Q: What does DFT (PBEsol) give for the band of the bend of SiH bonded to three Si (6 modes per cell) at the reacting site after the step Si-H* + Mo(NtBu)2(NMe2)2 → Si-Mo(NtBu)2(NMe2)* + HNMe2 on H-passivated Si(100)-2×1 surface made up of H–Si–Si–H dimers (slab model with a cell area of 1.2 nm²) (remark: the product may have lower forms)?
A: The harmonic wavenumber (intensity-weighted mean) is 589 cm-1.

Task: estimate the DFT (PBEsol) result for the band of the Si-O stretch of OH bonded to Si (mixed with the bend of OH bonded to Si; motion of the slab's own bonds; 9 modes per cell) at the reacting site before the step O-H* + Hf(OMe)4 → O-Hf(OMe)3* + MeOH on alpha-cristobalite SiO$_{2}$ (101) surface carrying 4.9 × 10¹⁴ single silanols/cm² (slab model with a cell area of 1.6 nm²) (remark: such values missed their lab check in r2SCAN+rVV10).
Answer: harmonic wavenumber (intensity-weighted mean) 911 cm-1

Q: What does r2SCAN+rVV10 give for the band of the bend of OH bonded to two Zn (mixed with the bend of OH bonded to Al and In; bend of OH bonded to Ga; the higher in wavenumber of 2 such; one mode per cell) at the reacting site before the step O-AlCl2* + H2O → O-AlCl(OH)* + HCl (earlier: AlCl3 monomer binds at O-H and loses Cl as HCl) on amorphous InGaZnO$_{4}$ surface carrying 6.9 × 10¹⁴ OH/cm² (slab model with a cell area of 1.2 nm²) (remark: such values missed their lab check in r2SCAN+rVV10; one small patch, and a learned potential made the glass)?
A: The harmonic wavenumber is 871 cm-1 and the harmonic wavenumber with D in place of H is 638 cm-1.

Task: estimate the r2SCAN+rVV10 result for the band of the symmetric C-H stretch of CH3 bonded to In (2 modes per cell) at the reacting site after the step InMe3 → InMe2* + Me* on p(2×2)-O on Ru(0001) at a quarter monolayer in hcp hollows (slab model with a cell area of 1.0 nm²) (remark: such values missed their lab check in r2SCAN+rVV10; the product may have lower forms).
Answer: harmonic wavenumber (intensity-weighted mean) 3022 cm-1, anharmonic wavenumber (Morse estimate) 2894 cm-1 and harmonic wavenumber with D in place of H 2164 cm-1

Task: estimate the DFT (PBEsol) result for the band of the bend of NH bonded to Hf and Si (mixed with the Si-N stretch of NH bonded to Hf and Si; Hf-N stretch of NH bonded to Hf and Si; one mode per cell) at the reacting site after the step N-H* + HfCl4 → N-HfCl3* + HCl on amorphous Si$_{3}$N$_{4}$ at surface coverages of 4.3 nm⁻² for NH$_{2}$ and 4.3 nm⁻² for NH (slab model with a cell area of 1.2 nm²) (remark: such values missed their lab check in r2SCAN+rVV10; one small patch, and a learned potential made the glass; the product may have lower forms).
Answer: harmonic wavenumber 910 cm-1

Q: What does DFT (PBEsol) give for the band of the antisymmetric deformation of CH3 bonded to Si (6 modes per cell) at the reacting site after the step SiMe3Cl → SiMe3* + Cl* on clean TiN(100) (slab model with a cell area of 1.2 nm²) (remark: such values missed their lab check in r2SCAN+rVV10; the product may have lower forms)?
A: The harmonic wavenumber (intensity-weighted mean) is 1370 cm-1.

Task: estimate the r2SCAN+rVV10 result for the band of the up-and-down vibration of H bonded to three Mo (mixed with the in-plane vibration of H bonded to three Mo; one mode per cell) at the reacting site after the step SiHMe3 → SiMe3* + H* on clean (110) surface of molybdenum (slab model with a cell area of 1.1 nm²) (remark: such values missed their lab check in r2SCAN+rVV10; the product may have lower forms).
Answer: harmonic wavenumber 1266 cm-1 and harmonic wavenumber with D in place of H 896 cm-1

Q: What does rev-vdW-DF2 give for the band of the symmetric Ru-C stretch of CH bonded to two C and Ru (mixed with the bend of OH bonded to Hf and Ru; one mode per cell) at the reacting site after the step O-H* + Ru(EtCp)(dmpd) → O-Ru(EtCp)* + Hdmpd (dmpd = 2,4-dimethylpentadienyl) on hydroxylated m-HfO$_{2}$(-111) (2.3 terminal OH and 2.3 μ-OH per nm²) (slab model with a cell area of 1.3 nm²) (remark: such values missed their lab check in r2SCAN+rVV10; the product may have lower forms)?
A: The harmonic wavenumber is 368 cm-1.

Q: What does rev-vdW-DF2 give for the band of the O-H stretch of hydrogen-bonded OH bonded to two Al (one mode per cell) at the reacting site after the step O-H* + SiH3(NSi2H6) → O-SiH3* + disilazane on hydroxylated α-Al2O3(0001), with 15.3 bridging OH per nm² (1.4 nm² cell) (remark: such values missed their lab check in r2SCAN+rVV10; the product may have lower forms)?
A: The harmonic wavenumber is 3642 cm-1.

Task: estimate the DFT (PBEsol) result for the band of the bend of OH bonded to Hf and La (mixed with the bend of OH bonded to three La; one mode per cell) at the reacting site after the step O-H* + O-HfCl3* → (O)2HfCl2* + HCl (earlier: HfCl4 binds at O-H and loses Cl as HCl) on hydroxyl-covered (0001) facet of hexagonal-phase La$_{2}$O$_{3}$ (10.0 OH/nm²) (slab model with a cell area of 1.2 nm²) (remark: such values missed their lab check in r2SCAN+rVV10; one of several forms of this termination; the product may have lower forms).
Answer: harmonic wavenumber 684 cm-1

Task: estimate the HSE06 at r2SCAN's lattice result for Si on Ga's site next to a vacancy of Ga in zinc-blende GaAs (F-43m) (charge 0, Cs symmetry, local vibrational mode: the highest of 3) (remark: the ground state's spin is unsure).
Answer: harmonic wavenumber (64-site cell, one k-point) 383 cm-1